| crystal | space group | case | theory | mean atomic volume [Å³/atom] |
|---|---|---|---|---|
| TaNbN2 | P-3m1 | - | MS-B86bl | 11 |
| Cd$_{5}$HgSe$_{4}$Te$_{2}$ | P3m1 | - | PBEsol | 30 |
| Co$_{2}$MnGa | P4/mmm | ordering with P4/mmm symmetry, 33% of pairs unlike | PBEsol | 11 |
| Hf$_{2}$Ta$_{2}$SSe$_{7}$ | P3m1 | - | r2SCAN+D3(BJ) | 23 |